We ran LAK on r²SCAN geometries on an O atom (neighbours Zn at 1.95 Å (which has 4 O), Zn at 1.98 Å (3 O), In at 2.08 Å (5 O), Zn at 2.23 Å (5 O); 2.74 Å from the defect) at an O vacancy holding one H (charge -1; as H on metal; the missing O was bonded to 2 In, 1 Ga and 1 Zn; nearest metals In at 1.6 Å, In at 2.0 Å, Zn at 2.2 Å, Ga at 3.3 Å and Ga at 3.4 Å) in amorphous InGaZnO4 (remark: such values missed their lab check; a learned potential made the glass; metals trap two of the electrons, and in HSE06 such forms are almost never as stable as charge +1) and found that its ¹⁷O quadrupole coupling C_Q (eQV_zz/h) is 2.17 MHz and its asymmetry η$_Q$ of the quadrupole coupling tensor is 0.53.
We ran LAK on r²SCAN geometries on an O atom (bonded to 3 In and 1 Ga; to 2 In and 1 Ga without the defect; 2.35 Å from the defect) at interstitial H (charge -1; as H on metal; nearest metals Ga at 1.6 Å, Ga at 2.1 Å, Ga at 3.1 Å, In at 3.2 Å and In at 3.2 Å) in amorphous oxide with a metal composition of In:Ga:Zn = 3:1:1 (remark: such values missed their lab check; a learned potential made the glass; usually not the lowest form at this charge) and found that its ¹⁷O quadrupole coupling C_Q (eQV_zz/h) is -3.19 MHz.
When an O atom (neighbours In at 2.04 Å (which has 5 O), In at 2.08 Å (5 O), In at 2.22 Å (5 O); 2.71 Å from the defect) at interstitial H (charge -1; as H on metal; nearest metals In at 1.8 Å, In at 1.8 Å, In at 3.2 Å, In at 3.3 Å and In at 3.5 Å) in amorphous In-Ga-Zn oxide (In:Ga:Zn = 10:1:1) is calculated with HSE06 on r²SCAN geometries (remark: such values missed their lab check; a learned potential made the glass; usually not the lowest form at this charge; includes a lasting rearrangement of the glass; the sign means little, as η is near 1), the ¹⁷O quadrupole coupling C_Q (eQV_zz/h) is 4.93 MHz and the asymmetry η$_Q$ of the quadrupole coupling tensor is 0.93.
When an O atom (bonded to 4 In at 2.10 to 2.27 Å) in amorphous oxide with a metal composition of In:Ga:Zn = 3:1:2 (quenched structure 7, no defects) is calculated with LAK on r²SCAN geometries (remark: such values missed their lab check; a learned potential made the glass), the ¹⁷O quadrupole coupling C_Q (eQV_zz/h) is 2.10 MHz.